DFT results

## TiCu6GeSe8 in I-4m2
MS1 results
DOS near EF (about ±0.4 eV): 0.529 states/eV per atom

## Sc3CoAu2 intermetallic in P4/mmm
BEEF-vdW results
DOS near EF (about ±0.4 eV): 0.747 states/eV per atom
spin polarisation of the electronic states near the Fermi level: 2.43 %
highest spin moment of any atom: 0.859 Bohr magnetons

## CuSnSbSe3 in P21/m
HISS results
calculated band gap: 0.8 eV

## Cs2PdHgCl6 (cesium palladium mercury chloride) in I4/mmm
GGA-PBEsol results
E_form: -1.3 eV per atom

## Hf4CuSi (hafnium copper silicide) in P4/mcc, neutral oxygen interstitial, simulation box of 24 atoms
r²SCAN results
maximum change in position of a host atom: 0.175 Å

## As2SSe2 in R-3m, 2D sheet, 3L
HSEsol results
conduction band minimum below the vacuum level: 4.5 eV

## YCo4Ni8 intermetallic in C2/m, neutral yttrium-on-cobalt antisite, 26 atoms per supercell, pure elements as reference
r²SCAN results
E_form: 2.2 eV

## Zn3Ga2Si3N8 in Cmm2, antimony dopant on a zinc site (4-fold site), 1-in-6 replacement
r2SCAN+D3(BJ)-ATM results
remark: doubtful: the run may have ended in a false, metastable or unconverged electronic or spin state
calculated max. energy gap near EF: 0.461 eV

## Ca2CdSb2 (calcium cadmium antimonide) in Pnma, (010)-oriented surface, slab thickness = 9.2 Å
SG4 results
conduction band minimum below the vacuum level: 3.3 eV

## HfTaNi6 intermetallic in P-6m2, palladium dopant on a nickel site (site 1 of 2), 1-in-18 replacement
SOGGA results
substitution energy: -0.1 eV

## Mn3Al2B2 (manganese aluminum boride) in Cmmm, (100)-oriented surface, slab thickness = 4.3 Å
GGA-PBEsol results
remark: doubtful
DOS near EF (about ±0.2 eV): 0.835 states/eV per atom
highest spin moment of any atom: 3.512 Bohr magnetons

## ordered Sc1.5In0.5N in P6_3/mmc
HSE results
DOS near EF (about ±0.4 eV): 0.251 states/eV per atom
G_VRH: 99.91 GPa
polycrystalline Young's modulus (Hill): 239.6 GPa
elastic constant C11: 286.3 GPa
elastic constant C12: 73.70 GPa
elastic constant C13: 51.97 GPa

## ErTiGe (erbium titanium germanide) in P4/nmm, (001)-oriented surface, slab thickness = 7.6 Å
LDA+U results
workfunction: 2.9 eV

## (10-11) copper surface in R-3m, slab thickness = 10.8 Å
r²SCAN results
workfunction: 4.7 eV
experiment: Cu (Fm-3m): work function 4.8 eV (photoelectric)

## Hf3Zr4CN6 in P1, neutral vacancy on the nitrogen sublattice (site 2 of 6), simulation box of 28 atoms
OFR2 results
DOS near EF (about ±0.4 eV): 0.301 states/eV per atom

## ScZnIn2 intermetallic in Cmcm, (001)-oriented surface, slab thickness = 12.4 Å
HSE results
calculated band gap: 0.0 eV

## Hf5Ru4Co intermetallic in P4/mmm
r²SCAN results
E_form: -0.7 eV per atom

## MgScPd4Sn2 in R-3m, (11-20) surface, 9.1 Å film
HSE results
DOS near EF (about ±0.2 eV): 0.388 states/eV per atom

## HfTiBi intermetallic in Pnma, (001)-oriented surface, slab thickness = 9.1 Å
rev-vdW-DF2 results
remark: doubtful: it includes the strain energy of another functional's geometry
surface formation energy: 1.3 J m⁻²

## BaTiF6 in R-3m, (11-20) surface, 7.4 Å film
HISS+SOC results
conduction band minimum below the vacuum level: 3.6 eV

## CaPd4Ga2Al intermetallic in R-3m, neutral vacancy on the palladium sublattice (14-fold site), simulation box of 32 atoms
vdW-DF-cx results
DOS near EF (about ±0.4 eV): 0.372 states/eV per atom

## Ta2WTiC4 (tantalum tungsten titanium carbide) in I-4m2, (100)-oriented surface, slab thickness = 11.0 Å
GGA-PBEsol results
surface formation energy: 1.7 J m⁻²

## Mg3PtPd2Ga3 intermetallic in P-62m, (10-10)-oriented surface, slab thickness = 18.0 Å
TM results
DOS near EF (about ±0.2 eV): 0.378 states/eV per atom

## La2Ni3Pd3Au in Cm
MACE-MPA-0 (machine-learned potential) results
ω_max(Γ) of the simulation cell: 191.7 cm⁻¹

## (11-20) Ga3N2P surface in P3m1, slab thickness = 6.8 Å
GGA-PBEsol results
conduction band minimum below the vacuum level: 4.3 eV

## Ba2LiAg3In2Ge2 in Pmm2
TM results
remark: doubtful: it includes the strain energy of another functional's geometry
E_form: -0.3 eV per atom

## (100) Cd3Zn2Se2Te3 surface in Imm2, slab thickness = 4.3 Å
PBEsol+D3(BJ) results
conduction band minimum below the vacuum level: 3.7 eV

## MgZnSSe in Pm, gallium dopant on a zinc site (next to 1 S and 3 Se), with 25% gallium
r²SCAN results
lattice parameter a: 5.669 Å
cell parameter along the b axis: 4.016 Å
unit-cell edge length c: 8.166 Å
average distance from the dopant site to its 4 nearest neighbors: 2.551 Å
relative change in mean atomic volume: 2.438 %

## TiCu3 in Fm-3m
GGA-PBEsol results
DOS near EF (about ±0.4 eV): 0.675 states/eV per atom

## fcc iron, cobalt at a substitutional site, with 3.7% cobalt
WC results
DOS near EF (about ±0.4 eV): 1.377 states/eV per atom
spin polarisation of the electronic states near the Fermi level: -41.34 %
M_tot per cell: 68.6 Bohr magnetons
highest spin moment of any atom: 2.624 Bohr magnetons

## Ba3In2O4S2 in I4/mmm, neutral vacancy on the oxygen sublattice, 33 atoms per supercell, pure elements as reference
r2SCAN+rVV10 results
E_form: 3.6 eV

## Mg5PdAg4 intermetallic in P4/mmm
OFR2 results
remark: doubtful: it includes the strain energy of another functional's geometry
E_form: -0.3 eV per atom